Ag₂Al₉Cu [P4/mmm, #123], neutral boron in an interstitial position, supercell of 24 atoms | r2SCAN (remark: doubtful) | DOS near EF (about ±0.4 eV) 0.333 states/eV per atom
Al₃Co₂Cu₂In₃ [Pm, #6] | PBE | DOS near EF (about ±0.4 eV) 0.382 states/eV per atom
AsGa₃Sb₂ [P3m1, #156], tin incorporated on the antimony sublattice (site 1 of 2), +3% (0001) biaxial strain ({111} of the parent cubic lattice), 1 out of 8 replaced | LDA | DOS near EF (about ±0.4 eV) 0.148 states/eV per atom
AlIr [P3m1, #156], -3% biaxial strain in the (0001) plane | r2SCAN | DOS near EF (about ±0.4 eV) 0.500 states/eV per atom
Ag₁₀Cu₂SbSn₃ [Pm, #6] | r2SCAN | DOS near EF (about ±0.4 eV) 0.250 states/eV per atom
Co₇Fe₉ [Pm3̄m, #221] | PBEsol | DOS near EF (about ±0.4 eV) 0.692 states/eV per atom | degree of spin polarisation around EF -44.71 % | largest atomic spin magnetic moment 2.675 μ_B
AsCuMg [P4/nmm, #129], neutral native arsenic interstitial, supercell of 24 atoms | PBE | DOS near EF (about ±0.4 eV) 0.133 states/eV per atom
α-tin(II) oxide, fluorine incorporated on the oxygen sublattice, 1 in every 16 substituted | PBE+D3(BJ) | DOS near EF (about ±0.4 eV) 0.068 states/eV per atom